Calculated properties

| Crystal | Symmetry | Case | Theory | Surface energy per unit area [J m⁻²] |
|---|---|---|---|---|
| YRh3C | Pm-3m | (111) surface | r²SCAN | 1.86 |
| Sr2MgGe2O7 | P-421m | (001) surface | r²SCAN | 1.05 |